Computed values

Crystal	Symmetry	System	Theory	Remark	Result
Sc8PTe3S3	R-3m	neutral Sc vacancy (next to 3 S), 30-atom cell, from the pure elements	r2SCAN meta-GGA	-	formation enthalpy 1.11 eV
YAuBi2	P4/nmm	(101) surface, 8.3 Å film	r2SCAN meta-GGA	doubtful: it includes the strain energy of another functional's geometry	surface formation energy 0.55 J/m^2
In2SnMoO8	Cmmm	neutral point defect Mo_In, 24-atom supercell	r2SCAN meta-GGA	doubtful: the moment doesn't fit the electron count, so bands are partly filled on this k-mesh	cell spin magnetic moment 2.016 μ_B; maximum local spin moment 0.912 μ_B
TaSnS2Se2	P-3m1	-	r2SCAN+D3(BJ)	-	lattice parameter a 3.580 Å; c lattice constant 12.13 Å
LaAuAs	P3m1	neutral point defect As_Au, 27-atom supercell	DFT (PBEsol)	doubtful: a reported test of magnetic order or of stability may not show what is said of it	DOS near EF (about ±0.4 eV) 0.410 states/eV per atom
K2NaCdF6	I4/m	-	DFT-LDA	doubtful: the average over energy may be far from the value at the Fermi level itself, and can even change the other way	DOS near EF (about ±0.4 eV) 0.577 states/eV per atom
V3AsN	Cmcm	P substituting for N, 1 in 6	DFT-LDA	-	DOS near EF (about ±0.4 eV) 0.927 states/eV per atom
Fe3Ir8(100) surface	C2/m	film 12.2 angstroms in thickness	DFT (PBEsol)	-	work function Φ 5.14 eV
ScPSe	P4/nmm	As substituting for P, 6.25% As	HSE06 hybrid DFT	-	calculated E_gap (HOMO-LUMO) 0.000 eV
Sc3CoIn(10-10) surface	P63/mmc	film 17.7 angstroms in thickness	r2SCAN+rVV10	-	calculated electronic band gap 0.00 eV
HfSi2	C2/c	point defect Ni_Si (next to 6 Hf and 2 Si), substitution level 1/20	OFR2	-	DOS near EF (about ±0.4 eV) 0.258 states/eV per atom
TiNb2Mo3	P4/mmm	point defect Cr_Nb, substitution level 1/8	optB88-vdW	-	DOS near EF (about ±0.4 eV) 0.994 states/eV per atom
Zr2NiCu	P21/m	(010) surface, 4.1 Å film	BLYP	-	work function Φ 3.15 eV
Zr4InN3	P63/mmc	neutral point defect In_i, 48-atom supercell	r2SCAN meta-GGA	-	maximum host-atom displacement Δr_max 0.706 Å
Gd2Ge2O7	C2/m	(110) surface, 11.1 Å film	r2SCAN+SOC	-	total magnetic moment per atom 1.27 μ_B/atom
CaPtGe(100) surface	Imm2	film 4.3 angstroms in thickness	SCAN+rVV10	doubtful: it includes the strain energy of another functional's geometry	surface formation energy 1.17 J/m^2